First-principles data

1. Pd2LiSb (Fm-3m), (110) surface, 6.8 Å film: PBE surface energy 0.73 J/m²